First-principles data

crystal, space group, case, theory, remark, maximum zone-center phonon frequency (no LO-TO splitting) [1/cm]
Na4InI5, Immm, -, GGA-PBEsol, without LO-TO splitting, 156
A15 Ta3Au, Pm-3n, -0.5% [001] uniaxial strain, MACE-MPA-0 (machine-learned potential), without LO-TO splitting, 89
Ag2Zn4AlSi, P-6m2, -, GGA-PBEsol, without LO-TO splitting, 297
BaSm2O3, P-3m1, -, MACE-MPA-0 (machine-learned potential), without LO-TO splitting, 314
CaMgBiBr, R-3m, -, r2SCAN+D3(BJ), without LO-TO splitting, 252
YFe2SiP, I4mm, -, HISS, without LO-TO splitting, 457
HfZr3Ag2, P4mm, -, PET-OMAD-S (machine-learned potential), without LO-TO splitting, 197
dihafnium selenide (Hf2Se), P63/mmc, -, GGA-PBEsol, without LO-TO splitting, 217